Simulation summary

Crystal & Space group & System & Method & Result \\
\hline
NaSr4Ta3O12 & Im-3m & - & vdW-DF2 & calculated smallest direct gap 3.223 eV \\
C30H10F6N2O4S2 & P21/c & at 4 GPa & HISS & calculated smallest direct gap 1.403 eV \\
BaAu2P4 & Fddd, #70 & 6 GPa & mBJ & calculated smallest direct gap 1.108 eV \\
In2TiF6 & P-3m1, #164 & - & TM & calculated smallest direct gap 3.029 eV \\
Sr2AgCuS2F2 & P-4m2, #115 & - & GW (G₀W₀@PBE) & calculated smallest direct gap 2.179 eV; median energy of optical excitations 7.125 eV \\
InAl7As8 & Pmm2 & - & B1WC & calculated smallest direct gap 2.110 eV \\
CaLiSeF & P4/nmm, #129 & in the SrLiSeF lattice & DD-PBE0 & calculated smallest direct gap 4.440 eV \\
COS & R3m, #160 & - & HSE06+D3 & calculated smallest direct gap 6.373 eV \\